formula  space group  system  theory  remark  net magnetization [Bohr magnetons per atom]
B2 MnPd  Pm-3m  +2% biaxial strain in the (110) plane  LDA  not the ground state  2.1
manganese ditelluride  P-3m1  -  LDA (VWN)  -  1.0